DFT results

Task: estimate the PBEsol result for rhombohedral Zn7S4Se3 (space group R3m, rhombohedral).
Answer: formation energy per atom -0.75 eV atom⁻¹

Q: What does WC give for Ti2SiGe3 (space group C2) (remark: doubtful: it includes the strain energy of another functional's geometry)?
A: The formation energy per atom is -0.51 eV atom⁻¹.

Q: What does LDA give for tetragonal Ca3Ag2Al (space group P4/mmm, tetragonal)?
A: The formation energy per atom is -0.30 eV atom⁻¹.

Task: estimate the r²SCAN result for rhombohedral PtNi3S6 (space group R3, rhombohedral).
Answer: formation energy per atom -0.38 eV atom⁻¹

Q: What does HSE06 give for tetragonal vanadium digermanide (VGe2) (space group I4/mmm, tetragonal)?
A: The formation energy per atom is -0.13 eV atom⁻¹.

Task: estimate the PET-OMat-S (machine-learned potential) result for orthorhombic ScHf3N4 (space group Cmmm, orthorhombic).
Answer: formation energy per atom -1.90 eV atom⁻¹

Q: What does r²SCAN give for orthorhombic MgPb4S5 (space group Immm, orthorhombic)?
A: The formation energy per atom is -0.84 eV atom⁻¹.

Q: What does revTPSS give for cubic Sr6SnPbNF (space group F-43m, cubic)?
A: The formation energy per atom is -1.19 eV atom⁻¹.